{"compound": "gaseous MnMe2⁺", "system": "quintet, cation of: dimethylmanganese", "method": "ωB97X-D3(BJ)", "Mn–C distance (center to ligand) [Å]": 1.972, "carbon–manganese–carbon angle [degrees]": 98}